| crystal | space group | theory | bulk modulus B0 [GPa] |
|---|---|---|---|
| TaOsP | P-62m | DFT-PBEsol | 296 |
| Ru5Ir | P-62m | PET-MAD-S 1.6 (machine-learned potential) | 267 |